compound  symmetry  case  functional  N–W bond length at the defect [Å]
monoclinic ordered Hf₀.₅Zr₀.₅O₂  Pc  substitutional N impurity at the O site adjacent to a substitutional W impurity at the Hf site, polar orthorhombic phase, alternating Hf and Zr (001) planes, +1 charge state, 3-fold coordinated O site, C1 symmetry  RPBE at r²SCAN's lattice  1.770